DFT results

Q: What does HSE06 give for MgIrZn2 (P4/mmm, no. 123)?
A: The B_0 is 125 GPa.

Q: What does r2SCAN give for SnSi4C5 (Imm2, no. 44)?
A: The lattice parameter a is 3.166 Å, the lattice parameter b is 15.91 Å, the c-axis length is 4.490 Å, the crystallographic density D_x is 4.275 g/cc and the mean nearest-neighbour (NN) spacing is 1.904 Å.

Q: What does HSE06 give for Ga2AlPAs2 (Imm2, no. 44)?
A: The computed energy gap is 2.04 eV.

Q: What does PBEsol+D3(BJ) give for CsSrCO3F (P-6m2, no. 187) (biaxial ε_∥ = -0.75%, (11-20) plane)?
A: The total energy per atom referenced to zero strain is 0.999 meV per atom and the mean in-plane stress σ_∥ (positive = tensile) is -0.794 GPa.

Q: What does r2SCAN give for Li2PdAl (F-43m, no. 216) (same cell size and shape as Li2AgAl)?
A: The electrical resistivity at 300 K is 9.9 micro-ohm cm.

Task: estimate the PET-OMAD-S (machine-learned potential) result for half-Heusler LiMgAs.
Answer: atomic volume 19.4 Å³/atom

Task: estimate the TM result for TiRu2In (Fm-3m, no. 225).
Answer: formation energy per atom -0.40 eV/atom

Q: What does PBEsol give for RbScGeBr2Cl4 (C2, no. 5)?
A: The mean electronic dielectric constant ε_∞ is 3.463 and the direction-averaged n(0) is 1.861.